Calculated properties

r²SCAN+rVV10 predicts that CaMnBr6 (space group C2, no. 5) has an electron band mass of 1.16 m_0.

r2SCAN predicts that ordered KMgP0.5As0.5 (space group P4mm, no. 99) has an electron band mass of 0.20 m_0.

PBEsol gives MgSb4O8 (space group P-1) an electron band mass of 0.73 m_0.

HSE06 gives AgHg2GaTe4 (space group I-42m, no. 121) an electron band mass of 0.04 m_0.

LDA predicts that Ga2Si2O7 (space group C2/m, no. 12) has an electron band mass of 0.39 m_0.

HISS gives ordered In0.5Al1.5NP (space group P3m1, no. 156) an electron band mass of 0.23 m_0.

PBEsol gives ordered BaO4I0.5Br1.5 (space group C2, no. 5) an electron band mass of 0.65 m_0.

SOGGA gives InGa4P5 (space group R3m) (remark: doubtful) an electron band mass of 0.19 m_0.

r²SCAN+D3(BJ) predicts that Fr2Cu2TiTe4 (space group C222) has an electron band mass of 0.75 m_0.

r²SCAN+rVV10 predicts that ZnTlAlSeS2Te (space group P1, no. 1) (remark: doubtful) has an electron band mass of 0.20 m_0.

TASK gives ordered Sc0.25In0.5Al0.25N (space group Cmmm, no. 65) an electron band mass of 0.19 m_0.

HSE06 predicts that ordered In0.6Al0.4P0.4As0.6 (space group R3m, no. 160) has an electron band mass of 0.10 m_0.

HSE06 gives ordered Hg0.5Mg0.5C2N2S2 (space group I-4, no. 82) an electron band mass of 1.76 m_0.

r²SCAN+rVV10+SOC gives InGa2Al2Sb5 (space group Cm) (remark: doubtful) an electron band mass of 0.14 m_0.

LDA gives K2HSI (space group P2_1/m, no. 11) an electron band mass of 0.33 m_0.

PBEsol predicts that ordered PbMgS1.5Se0.5 (space group R-3m, no. 166) (remark: doubtful: the gap is so narrow that the bands may be inverted) has an electron band mass of 0.32 m_0.

WC gives GeN3Cl (space group P2_1/m, no. 11) (remark: doubtful) an electron band mass of 1.43 m_0.

TASK predicts that Cs2SrSn2S4 (space group C2/m) has an electron band mass of 0.51 m_0.

mTASK predicts that GaAl4As2N3 (space group C2, no. 5) has an electron band mass of 0.32 m_0.

MS1 gives ordered LiBa0.5Ca0.5As (space group P-3m1, no. 164) an electron band mass of 0.46 m_0.

rVV10 gives Cd3NCl2I (space group Pm) an electron band mass of 0.15 m_0.

MS0 gives HfSnS3Se (space group Pm) an electron band mass of 0.40 m_0.

r²SCAN+D3(BJ) gives Ga2AlPAs2 (space group I-4m2, no. 119) (remark: doubtful) an electron band mass of 0.33 m_0.

r²SCAN+rVV10 gives ordered In0.5Al0.5Te (space group Cm, no. 8) an electron band mass of 0.31 m_0.

r2SCAN predicts that RbAgI2O6 (space group Pm, no. 6) has an electron band mass of 0.48 m_0.

r2SCAN predicts that AlSnO3 (space group P-31m) has an electron band mass of 0.35 m_0.

PBEsol predicts that ordered LuTa0.5Nb0.5O4 (space group P2, no. 3) (remark: doubtful) has an electron band mass of 4.38 m_0.

r2SCAN predicts that CaSn2Pb2S5 (space group Imm2) has an electron band mass of 0.25 m_0.

PBEsol predicts that ScInWO6 (space group P-31c, no. 163) has an electron band mass of 1.03 m_0.

HSE06 predicts that Na2Cu2ZrO4 (space group C2/m, no. 12) has an electron band mass of 0.66 m_0.

PBEsol gives KLaO2 (space group P6_3/mmc, no. 194) (remark: doubtful) an electron band mass of 0.99 m_0.

r2SCAN gives Hf4PdPt3Ge4 (space group P-43m, no. 215) an electron band mass of 0.83 m_0.